| Compound | Space group | Theory | Alloy formation enthalpy from the R-3 parent compounds CaTiO₃ and SrTiO₃ [meV/atom] |
|---|---|---|---|
| SrCaTi2O6 | R3 | MACE-MPA-0 (machine-learned potential) | 1.007 |